Simulation summary

Within r²SCAN+rVV10//rev-vdW-DF2, the reaction Ti(CH3CH(CH3)O)3* → Ti(CH3CH(CH3)O)2* + CH3CH(CH3)O* on Si/Ti-terminated Ti5Si3(0001) (remark: this method puts whole depositions too far uphill; run without spin, with rev-vdW-DF2's change with spin added; the program warned about an electronic state) is found to have a reaction energy at infinite separation of the adsorbed species of -0.70 eV.